Compound & Space group & Case & Functional & Result & lab value \\
\hline
wurtzite ZnO & P63mc & biaxially strained by -0.8% in the (0001) plane & WC & electron effective mass 0.15 mₑ & unstrained ZnO (P63mc): electron mass 0.27 m_e (mean value) \\
NaNCO & R3m & - & PW91 & hole eff. mass (directional harmonic avg.) 2.655 mₑ & - \\